First-principles data

DD-PBE0 on HSE06 geometries gives the Fᵢ–As_Si complex in Si (charge +1, spin 1/2, about Cs symmetry, nucleus: Si with 1 F at 1.84 Å, 2 Si at 2.32 Å and 1 As at 2.40 Å, with the most spin) (remark: this charge is never the stable one; probably depends on the cell's size; the isotropic part lacks core polarization) an isotropic ²⁹Si hyperfine coupling a of -142 MHz and an axial ²⁹Si hyperfine coupling b (A∥ = a + 2b) of -21.8 MHz.